Computed values

1. AlN in the NaCl (B1) structure containing 4.17% lithium and 8.33% hafnium on the metal sites, fully relaxed, single Al₄₂Hf₄Li₂N₄₈ SQS: r2SCAN+rVV10 (remark: not checked against measurements) a 4.105 angstrom
2. non-centrosymmetric orthorhombic Pca21 HfO₂ co-substituted with N on 3.12% of the anion positions and H on 3.12% of the anion positions, Hf₃₂O₆₀N₂H₂ periodic cell, no epitaxial constraint, relaxed lattice: r2SCAN (remark: not checked against measurements) a 5.241 angstrom, unit-cell dimension along the b axis 5.032 angstrom, c-axis lattice parameter 5.071 angstrom
3. ZnO in the flat-layer P6_3/mmc-type hexagonal structure (planarity imposed), 8.33% of cation sites occupied by Cd, in-plane lattice fixed to that of wurtzite (0001) at -1% biaxial strain, one Zn₄₄Cd₄O₄₈ special quasirandom structure: LDA (remark: not checked against measurements) a 3.185 angstrom, c-axis lattice parameter 4.833 angstrom
4. zinc blende GaN with Li on 8.33% of the cation sites and P on 8.33% of the cation sites, stress-free, one quasi-random Ga40Li4P4N48 cell: r2SCAN+rVV10 (remark: not checked against measurements) a 4.453 angstrom
5. perovskite CaTiO3 with 4 K for Ca and 4 Ta for Ti in 8 formula units, one quasi-random cell, stress-free, space group P1, pseudocubic axes a ≤ b ≤ c: PBEsol (remark: not checked against measurements; its symmetry isn't settled) lattice constant a 3.903 angstrom, length of lattice vector b 3.912 angstrom, c-axis lattice constant 3.915 angstrom, V/Z 59.77 Å3
6. BaZrO₃ (perovskite, 8 f.u.) with 1 La-for-Ba and 1 Na-for-Ba substitutions, most stable configuration found, fully relaxed, P4̄m2 symmetry, pseudocubic a ≤ b ≤ c: LDA (remark: not checked against measurements) lattice constant a 4.103 angstrom, length of lattice vector b 4.103 angstrom, c-axis lattice constant 4.139 angstrom, V/Z 69.69 Å3, mean angle subtended at a shared anion by adjacent octahedral cations 163.3 degrees
7. 16-formula-unit anatase TiO₂ cell containing 1 Gd_Ti and 1 F_O, lowest-energy configuration found, zero stress, space group Pm, axes of the ideal anatase cell with a ≤ b: r2SCAN+rVV10 (remark: not checked against measurements; functionals give different space groups) lattice constant a 3.778 angstrom, length of lattice vector b 3.803 angstrom, c-axis lattice constant 9.798 angstrom, V/Z 35.20 Å3, largest departure of a unit-cell angle from 90° 0.1 degrees
8. polar orthorhombic (Pca21) Hf0.5Zr0.5O2 with Al on 6.25% of the cation sites and F on 3.12% of the anion sites, stress-free, one quasi-random Hf15Zr15Al2O62F2 cell: HSE06 (remark: not checked against measurements) a 5.274 angstrom, unit-cell dimension along the b axis 5.021 angstrom, c-axis lattice parameter 5.066 angstrom
9. Gd-substituted SrHfO₃ perovskite (2 Gd replacing Sr, 1 Sr vacancy, 8-f.u. cell), most stable of the arrangements considered, mechanically free, symmetry Pm, pseudocubic a, b, c from shortest to longest: LDA (remark: not checked against measurements) lattice constant a 3.983 angstrom, length of lattice vector b 4.008 angstrom, c-axis lattice constant 4.020 angstrom, V/Z 64.17 Å3, mean angle subtended at a shared anion by adjacent octahedral cations 152.2 degrees, largest departure of a unit-cell angle from 90° 1.0 degrees
10. GaN in the NaCl (B1) structure containing 4.17% strontium and 4.17% germanium on the metal sites, fully relaxed, single Ga₄₄Sr₂Ge₂N₄₈ SQS: PBEsol (remark: not checked against measurements) a 4.272 angstrom
11. rock salt ZnO with La on 8.33% of the cation sites and compensating vacancies on 4.17% of the cation sites, stress-free, one quasi-random Zn42La4O48 cell: r2SCAN (remark: not checked against measurements) a 4.377 angstrom
12. AlN with dual cation substitution by Mg (8.33%) and Hf (8.33%) in the layered-hexagonal (h-BN-type) phase, layers held planar, in-plane lattice fixed to that of wurtzite (0001) at -2% biaxial strain, one Al₄₀Mg₄Hf₄N₄₈ special quasirandom structure: r2SCAN+rVV10 (remark: not checked against measurements) a 3.108 angstrom, c-axis lattice parameter 4.597 angstrom